Calculated properties

crystal	symmetry	system	theory	remark	result
6H-BaRuO3	P63/mmc	Ca substituting for Ba (site 2 of 2), 1 in 6	MACE-MPA-0 (machine-learned potential)	-	substitution energy E_sub 0.34 eV
Ba2MgF6	P-3m1	(10-10) surface, 5.0 Å film	vdW-DF2	doubtful: the result may have an error that comes from the set-up or the analysis	electron affinity (EA) 1.69 eV